Formula & Symmetry & Method & Result \\
\hline
Sn$_{2}$SiGe$_{4}$C & Cm, monoclinic & r2SCAN meta-GGA & mean distance from Si to its nearest neighbour 1.993 Å; mean distance from Ge to its nearest neighbour 2.349 Å \\
Sn$_{3}$Si$_{4}$C$_{3}$ & Cm, monoclinic & r2SCAN meta-GGA & mean distance from Si to its nearest neighbour 1.998 Å \\